DFT results

[PBE0-D3(BJ)] gas-phase reaction [AlCl2(NEt2)]2 → 2 AlCl2(NEt2) (remark: not checked against measurements): dissociation enthalpy at 298 K = 280.4 kJ/mol, ΔS of reaction at T = 298 K and p = 1 bar = 242 J/(mol K)
[rev-vdW-DF2] CHCC on Ru(0001): Bader charge on the adsorbate (net) = -0.84 e, ΔWF on adsorption, 1.02 nm² per adsorbate = -0.23 eV, wavenumber of the stiffest harmonic adsorbate mode = 3044 cm-1
[r²SCAN ΔSCF on r²SCAN+rVV10 geometries] clean NiSi(010) slab (Miller indices referred to the Pnma cell with b shortest), Br atom (in Br3Si; bonded to Si; one of 2 alike) of reacted SiBr4 (split into Br3Si (on Ni and Si) and Br (on Si)), surface coverage 0.89 nm⁻² (remark: its lab check passed, but had no case like this; the thin slab distorts; the surface is metastable, as it has a lower form; other products may be lower): Br 3d5/2 BE (vs. EF, one-point calibration to experiment) = 69.71 eV
[LDA] wurtzite GaN with La on 33.3% of the cation sites, (0001) film at -1% biaxial strain, one quasi-random Ga32La16N48 cell, single domain (remark: the same calculation in r2SCAN+rVV10 missed its lab check): effective piezoelectric coefficient d33,f of a clamped film along the film normal = 2.95 pm/V
[ωB97M-V//ωB97X-D3(BJ)] gas-phase dissociative electron attachment e⁻ + SnHMe2 → SnMe2⁻ + H (remark: not checked against measurements): thermochemical threshold at 0 K = 1.24 eV
[r²SCAN-D4//ωB97X-D3(BJ)] gas-phase ion-pair formation e⁻ + BCpCl2 → BCpCl⁺ + Cl⁻ + e⁻ (remark: not checked against measurements): thermochemical threshold at 0 K = 6.43 eV
[rev-vdW-DF2 on r²SCAN+rVV10 geometries] one Cd atom on free-standing graphene with a divacancy (remark: not checked against measurements): barrier to cross the sheet from its most stable binding site = 1.69 eV
[HSEsol] GaInO4Zn (P2/m, no. 10), point defect Zn_{Ga}, ordered cation sublattice, most stable configuration taken separately for each charge state (remark: not checked against measurements): trace of the relaxation volume tensor for q = -1, EF at the VBM = 1.7 Å3, relaxation volume of the defect with charge -1, electron chemical potential at the CBM = -2.0 Å3, ∂E^f/∂ε_biax, (001) plane, tensile ε > 0, q = -1, EF = VBM = -86 meV/%, first derivative of the defect formation energy with respect to tensile strain, [100] uniaxial stress, q = -1, Fermi level pinned at the top of the valence band = -9 meV/%
[rev-vdW-DF2] reaction W((CH3)3CN)2* → W(CH3C(CH2)(CH3)N)((CH3)3CN)* + H* on Si-terminated tetragonal WSi2(112) (remark: this method puts whole depositions too far uphill): reaction energy relative to isolated adsorbed species, without coadsorbate interactions = -0.76 eV
[r²SCAN+rVV10] ZrO2 (polar orthorhombic, Pca2_1) co-doped with Al on 12.5% and Si on 6.25% of cation sites, with charge-compensating vacancies on 3.12% of the O sublattice, cell and ions relaxed to zero stress, single Zr26Al4Si2O62 SQS cell (remark: the polar phase is strongly distorted; the cell is held, and may deform if free): mean BEC of Al = 3.43 e, mean BEC of Zr = 5.24 e, mean BEC of Si = 3.86 e, mean BEC of O = -2.54 e
[transition-state theory on HSE06-D3(BJ)//r²SCAN+rVV10] amorphous Ta2O5 with 4.7 OH per nm², reaction O-H* + MoO2Br2 → O-MoOBr2(OH)*, 1.27 nm² cell, gas at 10 Pa (remark: r2SCAN+rVV10 missed its lab check on sticking probabilities; a higher saddle may lie on the way; includes a surface proton's move; one patch of a glass that a learned potential made; other bonds change too; the slab has a lower form; with estimated vibrations): log10 of the rate constant from the adsorbed state in s⁻¹ at 250 °C = 10.7
[DD-PBE0 on HSE06 geometries] c-Si, point defect Ir_{Si}, charge 0, spin 1/2, about C3v symmetry, nucleus: Ir with 4 Si at 2.31 to 2.34 Å, part of the defect and with the most spin (remark: transition-metal guests' couplings missed their lab check; the orbital term is left out, and may be large; the isotropic part lacks core polarization): axial ¹⁹³Ir hyperfine coupling b (A∥ = a + 2b) = 23.5 MHz
[HSE06 on r²SCAN+rVV10 geometries] Lu-doped, O-deficient tetragonal Hf0.5Zr0.5O2 (P42/nmc) with Lu on 6.25% of cation sites and compensating vacancies on 1.56% of O sites, in-plane cell vectors of the polar phase's (111) plane scaled by 0% biaxial strain, own orientation of lowest energy, one special quasi-random Hf15Zr15Lu2O63 cell (remark: not checked against measurements): calculated bandgap (counting any defect levels) = 5.7 eV
[a mean-field microkinetic model on RPBE//rev-vdW-DF2 (worse than guessing on published processes)] thermal ALD of PtSi on Si-terminated PtSi(011) (axes b < a < c) from Pt(MeCp)(CH3)3, then SiCl4, then H2, doses: 10 Pa for 2 s then 100 Pa for 10 s then 100 Pa for 10 s, with 5 s purges (remark: this model missed its lab check; growth from the precursor alone may be false; the model has no sink for the precursor's carbon, so any that stays limits growth; saturation is unsure, as dense layers rebuild the surface; no growth of PtSi; that may be false, as this functional puts deposition too far uphill): net number of Pt atoms deposited per unit area per cycle at 100 °C = 0.00 atoms/nm², net number of Si atoms deposited per unit area per cycle at 100 °C = 0.00 atoms/nm², net number of Pt atoms deposited per unit area per cycle at 200 °C = 0.00 atoms/nm², net number of Si atoms deposited per unit area per cycle at 200 °C = 0.00 atoms/nm², net number of Pt atoms deposited per unit area per cycle at 300 °C = 0.00 atoms/nm², net number of Si atoms deposited per unit area per cycle at 300 °C = 0.00 atoms/nm²
[r²SCAN+rVV10] silanol-terminated SiO2(101) in the α-cristobalite structure, αOH = 4.9 OH/nm² (single silanols only), reaction O-SiH3* + H2O2 → O-SiH2(OOH)* + H2 (co-reactant's ligand exchange; following O-H* + SiH3(NiPr2) → O-SiH3* + HNiPr2; the grafted Si is bonded to one O of the surface), 1.63 nm² slab cell: net charge of the reacting Si atom from Bader analysis of the transition state = 2.99 e, net charge of the reacting O atom from Bader analysis of the transition state = -0.51 e
[RPBE//r²SCAN+rVV10] amorphous form of AlOF, reaction Al(C2H5)* + F* + C2H6(g) → Al(C2H5)2* + HF(g) at a top Al atom (originally bonded to 4 F and 2 O), reconstructed surface, 1.39 nm² cell (remark: not checked against measurements; a state may be metastable; one site of one small amorphous model): reaction energy of the ligand's uptake = 3.26 eV